First-principles data

| compound | case | functional | remark | result |
|---|---|---|---|---|
| amorphous-phase Ga₂O₃ | Ga atom (bonded to 5 O; 3.43 Å from the defect) at interstitial H (charge +1; as a hydroxyl; nearest metals Ga at 2.4 Å, Ga at 2.6 Å, Ga at 2.6 Å, Ga at 3.1 Å and Ga at 3.4 Å) | r2SCAN | not checked against measurements; a learned potential made the glass; includes a lasting rearrangement of the glass; without the cell's charged background, about 0.2 eV higher per unit of positive charge; with the core hole its sign may differ | Ga 1s XPS binding energy shift (initial-state approximation) referenced to the mean of all Ga sites in the defect-free film -0.07 eV; Ga 1s BE shift (initial state only, same atom, defective minus pristine) 0.06 eV |
| bare Pt(111) | reaction Ru(tmm)(CO)3 → Ru(tmm)(CO)2* + CO* (Ru(tmm)(CO)3 = tricarbonyl(trimethylenemethane)ruthenium), 1.07 nm² cell | rev-vdW-DF2//r²SCAN+rVV10 | r2SCAN+rVV10 missed its lab check on barriers; its electronic state is in doubt; the adsorbed molecule has a nearly broken bond | surface reaction barrier starting from the adsorbed state 0.31 eV |